First-principles data

[r2SCAN+rVV10] cesium copper gallium arsenide (Cs₂CuGaAs₂) [P4₂/m, tetragonal]: magnetic moment = 0.0 μ_B/atom
[r2SCAN+rVV10] strontium calcium lead sulfide (SrCa₂Pb₄S₇) [P1, triclinic]: magnetic moment = 0.0 μ_B/atom
[r2SCAN] barium lead antimonide (Ba₄PbSb₂) [I4̄2d, tetragonal]: magnetic moment = 0.0 μ_B/atom
[r2SCAN] gold arsenide (AuAs) [P4₂/mmc, tetragonal]: magnetic moment = 0.0 μ_B/atom
[r2SCAN+rVV10] Cs-Rb-Pd-In compound Cs₂RbPd₃In₅ [P3̄m1, trigonal]: magnetic moment = 0.0 μ_B/atom
[r2SCAN+U] α-LiVO(PO₄): magnetic moment = 0.0 μ_B/atom
[r2SCAN+rVV10] InGeI3 [Pnma]: magnetic moment = 0.0 μ_B/atom
[r2SCAN+rVV10] Ge2 K2 O7 Si1 [P4̄2₁m, tetragonal]: magnetic moment = 0.0 μ_B/atom
[HSEsol] Al1 Mg15 Se8 Te8 [Cm, monoclinic]: magnetic moment = 0.0 μ_B/atom
[r2SCAN+rVV10] Rb₃Mg₃CH₃Br₈ [Pnma, orthorhombic]: magnetic moment = 0.0 μ_B/atom
[r2SCAN+rVV10] LiGdHg10Se4S8 [P1] (remark: the magnetic order is undecided): magnetic moment = 0.3 μ_B/atom
[r2SCAN+U] magnesium nickel oxide (Mg₃NiO₄) [Pm3̄m, cubic]: magnetic moment = 0.0 μ_B/atom
[r2SCAN] Ca1 Ga2 Ge1 O8 Pb1 Zn1 [Pc, monoclinic]: magnetic moment = 0.0 μ_B/atom
[PBEsol] Cs1 Rb1 Si1 Te3 [P1̄, triclinic]: magnetic moment = 0.0 μ_B/atom
[r2SCAN] silver niobium selenide (Ag₂Nb₃Se₆) [Pbcn, orthorhombic]: magnetic moment = 0.0 μ_B/atom
[r2SCAN+rVV10] ordered W₀.₅Mo₀.₅Se₂ [P6̄m2, hexagonal]: magnetic moment = 0.0 μ_B/atom